First-principles data

Formula & Space group & System & Method & Mean distance to the nearest neighbour [Å] & Mean distance from the Nb site to its 5 nearest neighbours [Å] \\
\hline
MgNb$_2$O$_6$ (magnesium niobate) & C2/m & with the lattice vectors of MgV$_2$O$_6$ & DFT (PBEsol) & 1.836 & 1.930 \\